Simulation summary

PbCdO₂ (P4/mmm, No. 123) was studied in DFT (PBEsol), where its theoretical energy gap equals 0.00 eV. β-Si₃N₄ (-1.5% strain applied along the [0001] axis) was studied in DFT-LDA, where its theoretical energy gap equals 4.22 eV. Experimentally, unstrained Si3N4 (amorphous) has a band gap of 5.0 eV (298 K). Within HSE06 hybrid DFT, LaCuS₂ (P2₁/c, No. 14) (-2% strain applied along the [010] axis) is found to have a theoretical energy gap of 2.29 eV. Mn₂FeO₃ (P3̄m1, No. 164) was studied in HSE06 hybrid DFT, where its theoretical energy gap equals 0.00 eV. Mo2S2SeTe (P3m1) (-3% biaxial strain in the (0001) plane) was studied in rev-vdW-DF2, where its theoretical energy gap equals 0.44 eV. Ge₇Si₅ (Cm, No. 8) ((001) in-plane biaxial strain of -2.4%) was studied in HSE06@PBE, where its theoretical energy gap equals 0.75 eV. ordered Hf₀.₅Zr₀.₅Si₀.₅Ge₀.₅O₄ (I4̄m2, No. 119) was studied in DFT (PBE), where its theoretical energy gap equals 4.71 eV. B2 AuMg (+3.6% [001] uniaxial strain, lateral dimensions fixed) was studied in DFT (PBEsol), where its theoretical energy gap equals 0.00 eV. Within rev-vdW-DF2, NiAuAg6In4 (Cm) (+2% biaxial strain in the (010) plane) is found to have a theoretical energy gap of 0.00 eV. NaPt3Al (P6/mmm) (+2% uniaxial strain along [0001], other dimensions held) was studied in TPSS, where its theoretical energy gap equals 0.00 eV. ordered In₀.₅Ga₀.₅AlSe₃ (R3, No. 146) was studied in PW91, where its theoretical energy gap equals 0.23 eV. Within GFN1-xTB (tight binding), Ge₅C₃ (Amm2, No. 38) is found to have a theoretical energy gap of 0.00 eV.